Computed values

Calculations on the reaction NHN* → NH* + N* on N/Ti-terminated TiN(100) with rev-vdW-DF2 (remark: a much lower path may exist) yield a d_TS(N–N) of the breaking bond of 1.93 Å, a magnitude of the TS imaginary frequency with the slab atoms held fixed of 398 1/cm, a Bader charge on the adsorbate in the transition state (net) of -1.06 e and an E_ZPE(TS) − E_ZPE(IS) of -0.06 eV.
Calculations on C at the Σ3 (112)[1-10] symmetric tilt grain boundary in fcc Ir (substituting for Ir on the boundary plane, one solute atom per 0.72 nm²) with r²SCAN (remark: this method missed its lab check; the solute relaxes over 1 Å off that site) yield a solute binding energy relative to an interstitial site in bulk Ir, negative if bound of -0.37 eV.
Calculations on the elementary step CH3OH* + * → CH3* + OH* on Mo(111) with optB88-vdW//rev-vdW-DF2 (remark: not checked against measurements) yield an energy of reaction with all species adsorbed separately of -1.53 eV.
Calculations on the intrinsic SF on (111) in CdTe (cadmium telluride) (space group No. 216) (ε_⊥ = +3% (tension positive), energies as enthalpies at the resulting constant normal stress, period 43 Å) with r²SCAN (remark: not checked against measurements) yield a calculated band gap of the perfect crystal of 1.021 eV.
Calculations on the impurity-diffusion jump of one zirconium atom into a neighboring tungsten vacancy in W (tungsten) (space group No. 229) (hop length 2.74 Å, hop vector (0.5, 0.5, 0.5) in units of the lattice vectors a, b, c) with PBEsol + a wind-force scattering model (remark: the same calculation in r2SCAN missed its lab check; its sign is often wrong in transition metals) yield a wind effective valence times resistivity, K, with the current parallel to the atomic jump (negative sign for a wind force along the electron flow) of 58 μΩ cm.
With CCSD(T)//PBE0-D3(BJ), we obtain for the gas-phase reaction InH2Et → InH2 + Et (remark: not checked against measurements) a DH_298 (bond dissociation enthalpy) of 248.8 kJ mol⁻¹.
With PBEsol on r2SCAN+rVV10 geometries, we obtain for perovskite SrTiO3 with 2 N for O and 1 O vacancy in 4 formula units (lowest arrangement found, stress-free, space group P1, pseudocubic axes a ≤ b ≤ c) (remark: not checked against measurements) a mean Sr Born charge Z* parallel to a of 2.46 e, an avg. Sr Born effective charge (BEC, bb component) of 2.43 e, an average Born effective charge of Sr along the c axis of 2.61 e, a mean Ti Born charge Z* parallel to a of 6.16 e, an avg. Ti Born effective charge (BEC, bb component) of 6.16 e and an average Born effective charge of Ti along the c axis of 5.49 e.
With r²SCAN, we obtain for Cl substituting for Si at the coincidence interface of Si-terminated CoSi2(111) with bcc Ta(110) (lowest-energy site, 1 solute atom per 1.22 nm², 5:8 coincidence of surface unit cells, 24.7° in-plane rotation, Ta strained by 0.5% and -1.5%) (remark: an idealized interface, with no sites tried inside the Ta) a d_min(Cl-Co) at the Cl solute of 2.15 Å, a d_min(Cl-Ta) at the Cl solute of 2.36 Å, a d_min(Cl-Si) at the Cl solute of 2.70 Å, a Bader charge of solute Cl of -0.73 e and a Voronoi cell volume of the Cl solute of 14.4 Å3.
Calculations on the electron-induced breakup of a free SnOBr2 molecule into structurally rearranged SnOBr⁺, a neutral bromine atom and 2 outgoing electrons with ωB97M-V//ωB97X-D3(BJ) (remark: not checked against measurements) yield a thermodynamic threshold energy at 0 K of 10.44 eV.
Calculations on SiCl2F2 adsorbed on Si/Ti-terminated C54-TiSi2(131) (axes a < b < c) with optB88-vdW//rev-vdW-DF2 (remark: the same calculation in rev-vdW-DF2 missed its lab check) yield an adsorption energy E_ads (negative = bound) of -0.78 eV and a formation energy relative to HF(g), SiH4(g), HCl(g) and H2(g) of -5.06 eV.
Calculations on AlMe3 adsorbed on bare Co(0001) (coverage 1.19 per nm², reacted: split into AlCH3 (on Co) and 2 × CH3 (on Co), 2 Al-C bonds opened) with vdW-DF2 (remark: the same calculation in r2SCAN+rVV10 missed its lab check; counts from the monomer, though the vapour can be largely dimers) yield a reaction energy for chemisorption from the gas, with reaction at the surface (negative = exothermic) of -0.43 eV.
With RPBE, we obtain for a regular Ga-O bond near the interface of amorphous Al2O3 on β-Ga2O3(-201) (1.8 Å into the β-Ga2O3 from interface 1, total charge 0, reaction: Ga-O + H2 → Ga-H + H-O) (remark: one path at one site in one model; an end point may not be fully relaxed; the reactants have a lower arrangement; the products have a lower arrangement; not checked against measurements) an energy difference between final and initial states, E_f − E_i of 1.02 eV.
Calculations on molybdenum atoms randomly occupying tantalum lattice sites in TaC (tantalum carbide) (space group No. 225) (2.9 defects per 100 lattice sites, i.e. 6% of the Ta sublattice) with PBEsol yield an rms displacement u_rms of atoms from their lattice sites of 0.02 Å and a largest principal strain against the perfect crystal at equal volume (in any cell, uncertain by up to 2 points) of 0.2 %.
With HSE06, we obtain for In-doped wurtzite Al0.67Sc0.33N with In on 4.17% of cation sites (cell and ions relaxed to zero stress, one Al30Sc16In2N48 SQS cell, single ferroelectric domain) (remark: not checked against measurements) a piezoelectric tensor component e33 of 2.47 C/m2, a piezoelectric tensor component e31 of -0.72 C/m2, a piezoelectric tensor component e15 of -0.24 C/m2 and a clamped-film piezoelectric coefficient e31,f of -2.30 C/m2.
Calculations on Mo(NH)I3* → MoI3* + NH* on the Mo/N-terminated β-Mo2N(001) surface with rev-vdW-DF2 (remark: this method puts whole depositions too far uphill; the program warned about an electronic state) yield an energy of reaction with all species adsorbed separately of 0.39 eV.
Calculations on an O atom (neighbours Ga at 1.86 Å (which has 5 O), Ga at 1.86 Å (4 O), In at 2.26 Å (6 O), In at 2.53 Å (7 O)) in a-InGaO (In:Ga = 1:1) (quenched, defect-free, sample ID 4, 1 eV broadening applied, energy calibrant: measured ZnO peak) with LAK with a full core hole on r2SCAN geometries (remark: such values missed their lab check; a learned potential made the glass) yield an O K-edge onset energy (σ = 0.25 Mb) of 532.50 eV, an E_centroid (O K-edge XAS, 528–548 eV) of 538.75 eV, an energy of the 1st of 3 peaks in the oxygen K-edge X-ray absorption spectrum of 534.5 eV, a hν at the 2nd of 3 O K-edge absorption maxima of 535.9 eV and an energy of the 3rd of 3 peaks in the O K-edge XAS spectrum of 541.6 eV.
Calculations on a supported Ti cluster of 4 atoms on α-SiO2(101) (cristobalite) with 4.9 single SiOH/nm² (most stable isomer lying flat on the surface) with r2SCAN+rVV10 (remark: may include a change of the surface itself; the flat form isn't level) yield a minimum intra-cluster Ti-Ti bond length of 2.42 Å, a closest contact with a surface O atom of 2.05 Å, an overall charge state of the cluster from Bader charge analysis of 1.60 e, a net spin magnetization of the cluster by Hirshfeld partitioning of 4.1 Bohr magnetons and an energy to detach the cluster from the support with its shape held frozen (positive if bound) of 3.83 eV.
With ωB97X-D3(BJ), we obtain for the homogeneous gas reaction in which SiH(CH3)3 and Zn(C2H5)2 swap ligands to yield Si(CH2CH3)(CH3)3 and ZnH(C2H5) a length of the first reactant's silicon–hydrogen bond undergoing reaction of 1.49 Å, a Mayer bond order in reactant 1 of the Si–H bond involved in the reaction of 0.94, a Hirshfeld stockholder charge of the first reactant's silicon atom of 0.36 e, a d(Zn–C) of the reacting bond in the second reactant of 1.96 Å, a Mayer bond order of the second reactant's reacting zinc–carbon bond of 0.97 and a zinc partial charge in reactant 2 (Hirshfeld scheme) of 0.48 e.
With HSE06, we obtain for the (-311) twin boundary in β-Ga2O3 (remark: not checked against measurements) a W_sep (work of separation) of 2.33 J/m^2.
With r2SCAN+rVV10, we obtain for an unsupported 8-cation-layer Hf0.5Zr0.5O2 (-101) slab cleaved from the monoclinic P21/c phase (Hf planes alternating with Zr planes, HF coverage: 1 per 35 Å² cell on each face) (remark: not checked against measurements; sensitive to the arrangement of H; the k-mesh can miss a band edge) an EA (bulk band edge, mean of both faces) of 3.35 eV.
Calculations on the gas-phase reaction Hf(MeCp)2(CH3)2 + HOSiH2OSiH2OH → Hf(OSiH2OSiH2OH)(MeCp)(CH3)2 + MeCpH (second reactant: a molecular model of a pair of neighbouring silanols; surface modeled: silica; MeCpH: 1-methylcyclopentadiene) with ωB97X-D3(BJ) (remark: another of the model's groups binds in the highest saddle, which may lie too low) yield an entropy of the singlet transition state relative to the separated reactants at 298 K and 1 bar of -215.5 J/(mol K) and a ΔE_ZPE (singlet TS minus separated reactants) of -10.2 kJ mol⁻¹.
Calculations on the gas-phase dissociative electron attachment e⁻ + Si(OMe)3(StBu) → Si(OMe)3 + StBu⁻ with PBE0-D3(BJ)//ωB97X-D3(BJ) (remark: not checked against measurements) yield a thermodynamic threshold energy at 0 K of 2.02 eV.
Calculations on P42/nmc tetragonal Hf0.5Zr0.5O2, La on 6.25% of cation sites, compensating O vacancies on 1.56% of O sites (zero external stress, random alloy modelled by one Hf15Zr15La2O63 SQS) with r2SCAN+rVV10 (remark: the tetragonal cell is distorted, and is tetragonal only on average; the atoms moved further after the cell was relaxed, which leaves some stress) yield a La effective coordination number of 7.0, an average length of bonds to La of 2.421 Å, a Hf effective coordination number of 6.4, an average length of bonds to Hf of 2.125 Å, a Zr effective coordination number of 6.8 and an average length of bonds to Zr of 2.160 Å.
With a collision-limit estimate on CCSD(T)//PBE0-D3(BJ), we obtain for the gas-phase reaction Ti(MeCp)Et3 → Ti(MeCp)Et2 + Et (remark: not checked against measurements) a log10 k_∞ (s⁻¹), upper bound, 200 °C of -5.4, a log10 k_∞ (s⁻¹), upper bound, 300 °C of -1.1 and a log10 k_∞ (s⁻¹), upper bound, 400 °C of 2.0.
With r2SCAN on r2SCAN+rVV10 geometries, we obtain for the reaction Si-N + CH3OH → Si-OCH3 + H-N of one molecule with one Si-N bond in amorphous SiCN:H dielectric whose H atomic fraction is 39% (represented by Si36N22C28H54) (cleavage of one 1.75 Å bond selected for a low-lying TS, attacked Si coordinated to 1 H and 3 N, departing N to 3 Si at 113° and 122° relative to the cleaved bond) (remark: barely checked against measurements; the glass is a bond-switching model; probably about 0.2 eV too low, to judge by coupled cluster on molecules; the highest of 2 saddles) an energy of the transition state with respect to the separated reactants (free molecule and glass) of 0.71 eV and a transition-state energy above the molecule's lowest state beside the bond of 0.99 eV.
Calculations on atomic Co adsorbed on Co/Si-terminated CoSi(100) precovered with 15.4 Si per nm² (1.17 nm² cell) with r2SCAN+rVV10//rev-vdW-DF2 (remark: the same calculation in rev-vdW-DF2 missed its lab check on clean surfaces; the surface itself rearranges; the layer rearranges into a higher form than its reference, and a lower one may exist; the slab's lower magnetic state isn't used) yield a formation energy referenced to solid Co of -1.08 eV.
With CCSD(T)//ωB97X-D3(BJ), we obtain for the electron-attachment-induced cleavage of vapor-phase ZrH2Cl into neutral ZrHCl and the atomic hydrogen anion (remark: not checked against measurements; a structure keeps a stray imaginary mode) a thermodynamic threshold energy at 0 K of 2.45 eV.
Calculations on polar orthorhombic (Pca21) HfO2 with La on 6.25% of the cation sites and Mo on 3.12% of the cation sites (stress-free, one quasi-random Hf29La2MoO64 cell, single domain, axis 1 the long one and 3 along the polarization as counted from fluorite) with LDA (remark: not checked against measurements) yield an elastic constant C44 of 90 GPa, an elastic constant C55 of 89 GPa and an elastic constant C66 of 127 GPa.
Calculations on gaseous CFI2⁺ (cation of: fluorodiiodomethyl radical) with ωB97M-V//ωB97X-D3(BJ) yield a GS spin multiplicity of 1.
With r2SCAN+SOC, we obtain for MnP-type PdSi (space group Pnma) (r2SCAN structure, axes b < a < c) a specific Sharvin conductance, (001) plane of 0.457 ×10¹⁵ S/m², a specific Sharvin conductance, (100) plane of 0.610 ×10¹⁵ S/m², a specific Sharvin conductance, (010) plane of 0.488 ×10¹⁵ S/m², a specific Sharvin conductance, (110) plane of 0.540 ×10¹⁵ S/m², a specific Sharvin conductance, (101) plane of 0.579 ×10¹⁵ S/m² and a specific Sharvin conductance, (011) plane of 0.496 ×10¹⁵ S/m².
Calculations on a vacancy on the silicon sublattice (VSi) in NbSi2 (niobium disilicide) (space group No. 180) with LAK + defect scattering theory (remark: not checked against measurements) yield an orientationally averaged specific residual resistivity (dilute limit) of 54.7 μΩ cm per at.%.
With ωB97M-V/SMD//B3LYP-D4, we obtain for the Sn-O bond-breaking step in wet etching of a tin-oxo resist by aqueous H2SO4 (cluster model Sn(CH3)(OH)2-OSn(OH)2CH3) (3 additional explicit water molecules, 1 M preassociated etchant, incoming ligand binds to the metal first) (remark: this method missed its lab check; includes the metal's uptake of water; the metal may hold too few waters; forms with a further bridge, which can be much lower, were left out) a relative Gibbs energy of the pre-reactive complex (25 °C, separated reactants as zero) of -55.7 kJ mol⁻¹, a first transition-state free energy referenced to the reactants at infinite separation (tin–oxygen bond formation, 25 °C) of -46.6 kJ mol⁻¹, a ΔG(separated reactants → intermediate) at 25 °C, with the bond still intact and a new ligand other than water on the metal of -86.3 kJ mol⁻¹, a ΔG_TS2 relative to the free reactants (Sn-O breaking, T = 25 °C) of -55.6 kJ mol⁻¹ and a Gibbs free energy of the product complex relative to the separated reactants at 25 °C of -57.6 kJ mol⁻¹.